Simulation summary

## amorphous HfO2 with 6.7 OH per nm², reaction C8H11O3Si* + H2O → C8H12O3Si + OH* at a full inhibitor layer of trimethoxy(phenyl)silane (bound by SiPh(OMe)3 + H* → SiC8H11O2* + CH4O; 2.5 per nm²), 1.19 nm² cell, gas at 10 Pa
transition-state theory on r2SCAN+rVV10 results
remark: this method missed its lab check on layers' densities and losses; a higher saddle may lie on the way; an unconfirmed saddle; one patch of a glass that a learned potential made; the loss may only thin the layer; with estimated vibrations
common logarithm of the net per-site reaction rate in s⁻¹ at 150 °C, competition from other reactions ignored: -3.2
common logarithm of the net per-site reaction rate in s⁻¹ at 250 °C, competition from other reactions ignored: -2.4
common logarithm of the net per-site reaction rate in s⁻¹ at 350 °C, competition from other reactions ignored: -1.9
common logarithm of the net per-site reaction rate in s⁻¹ at 450 °C, competition from other reactions ignored: -1.4

## methylated amorphous SiO₂ with 2.8 × 10¹⁴ Si-CH₃/cm² and 1.4 × 10¹⁴ OH/cm² (SiOCH model), reaction Ru(tmm)(CO)3 → Ru(tmm)(CO)2* + CO (Ru(tmm)(CO)3 = tricarbonyl(trimethylenemethane)ruthenium) at a full inhibitor layer of (tert-butyl)(dimethylamino)dimethylsilane (bound by SiMe2(tBu)(NMe2) + H* → SiC6H15* + C2H7N; 0.7 per nm²), 1.45 nm² supercell, gas pressure 10 Pa
transition-state theory on optB88-vdW//r2SCAN+rVV10 results
remark: not checked against measurements; a spectator ligand has slipped on or left its metal; from a constrained structure, not a true saddle; one patch of a glass that a learned potential made; the constraint may raise the top; the slab may have a lower form; the true top may be higher; with estimated vibrations
common logarithm of the net per-site reaction rate in s⁻¹ at 150 °C, competition from other reactions ignored: -18.7
common logarithm of the net per-site reaction rate in s⁻¹ at 250 °C, competition from other reactions ignored: -15.2
common logarithm of the net per-site reaction rate in s⁻¹ at 350 °C, competition from other reactions ignored: -12.9

## bare TiN(100), reaction MoO2Br2 → MoO2Br* + Br* at a full inhibitor layer of butanethiol (bound by BuSH → C4H9S* + ½ H2; 5.6 per nm²), 1.78 nm² cell, gas at 10 Pa
transition-state theory on r2SCAN+rVV10 results
remark: not checked against measurements; from a constrained structure, not a true saddle; other bonds change too; the inhibitors move aside, over an unknown barrier; the reference layer relaxed to a lower form; the top is only an upper limit; the top may be a constrained point on the way into the layer; with estimated vibrations
common logarithm of the net per-site reaction rate in s⁻¹ at 250 °C, competition from other reactions ignored: -9.1
common logarithm of the net per-site reaction rate in s⁻¹ at 400 °C, competition from other reactions ignored: -7.5

## clean (110) surface of tungsten, reaction [C6H5O]* + Hf(NMe2)4 → NMe2* + [C6H5O]Hf(NMe2)3* (Hf(NMe2)4 = tetrakis(dimethylamido)hafnium) at a full inhibitor layer of phenol (bound by phenol → C6H5O* + ½ H2; 2.7 per nm²), 1.48 nm² supercell, gas pressure 10 Pa
transition-state theory on r2SCAN+rVV10 results
remark: not checked against measurements; an unconfirmed saddle; the product can fall back, so it assumes a further step that takes 1 s; with estimated vibrations
common logarithm of the net per-site reaction rate in s⁻¹ at 150 °C, competition from other reactions ignored: -13.1
common logarithm of the net per-site reaction rate in s⁻¹ at 250 °C, competition from other reactions ignored: -14.4
common logarithm of the net per-site reaction rate in s⁻¹ at 350 °C, competition from other reactions ignored: -15.2

## clean (0001) surface of ruthenium, reaction Hf(NMe2)4 → C8H23HfN4* + H* (by C-H scission; Hf(NMe2)4 = tetrakis(dimethylamido)hafnium) at a full inhibitor layer of p-toluidine (bound by toluidine → C7H8N* + ½ H2; 1.9 per nm²), 1.57 nm² supercell, gas pressure 10 Pa
transition-state theory on r2SCAN+rVV10 results
remark: not checked against measurements; an unconfirmed saddle; assumes that the H is carried off; with estimated vibrations
common logarithm of the net per-site reaction rate in s⁻¹ at 150 °C, competition from other reactions ignored: -11.9
common logarithm of the net per-site reaction rate in s⁻¹ at 250 °C, competition from other reactions ignored: -10.9
common logarithm of the net per-site reaction rate in s⁻¹ at 350 °C, competition from other reactions ignored: -10.2

## clean (111) surface of copper, reaction Mn(iPr-amd)2 → Mn(iPr-amd)* + iPr-amd* (Mn(iPr-amd)2 = bis(N,N'-diisopropylacetamidinato)manganese), 1.48 nm² supercell, gas pressure 10 Pa
transition-state theory on r2SCAN+rVV10 results
remark: this method missed its lab check on sticking probabilities; crowded by its periodic images; from a constrained structure, not a true saddle; the adsorbed molecule has a nearly broken bond; the product can fall back, so it assumes a further step that takes 1 s; with estimated vibrations
common logarithm of the net per-site reaction rate in s⁻¹ at 150 °C, competition from other reactions ignored: 3.8
common logarithm of the net per-site reaction rate in s⁻¹ at 250 °C, competition from other reactions ignored: 3.5
common logarithm of the net per-site reaction rate in s⁻¹ at 350 °C, competition from other reactions ignored: 3.2
common logarithm of the net per-site reaction rate in s⁻¹ at 450 °C, competition from other reactions ignored: 1.1

## amorphous Al₂O₃ surface with 7.2 F atoms per nm², reaction Ru(PhEt)(Et-chd) → Ru(PhEt)* + Et-chd (Ru(PhEt)(Et-chd) = (1-ethyl-1,4-cyclohexadiene)(ethylbenzene)ruthenium), 1.11 nm² supercell, gas pressure 10 Pa
transition-state theory on rev-vdW-DF2//r2SCAN+rVV10 results
remark: this method missed its lab check on sticking probabilities; a higher saddle may lie on the way; a lower path may exist; crowded by its periodic images; one patch of a glass that a learned potential made; the saddle may be that of another motion; the slab has a lower form
common logarithm of the net per-site reaction rate in s⁻¹ at 150 °C, competition from other reactions ignored: -12.0
common logarithm of the net per-site reaction rate in s⁻¹ at 250 °C, competition from other reactions ignored: -9.5
common logarithm of the net per-site reaction rate in s⁻¹ at 350 °C, competition from other reactions ignored: -7.9
common logarithm of the net per-site reaction rate in s⁻¹ at 450 °C, competition from other reactions ignored: -6.7